{"formula": "(110)-oriented cubic lithium sulfide surface", "case": "film thickness 12.0 Å", "xc": "GGA-PBEsol", "electron affinity χ [eV]": 1.92}
{"formula": "orthorhombic SnZrSe4", "sg": "Imm2", "case": "nanosheet, 2-layer", "xc": "vdW-DF2", "remark": "doubtful", "electron affinity χ [eV]": 5.91}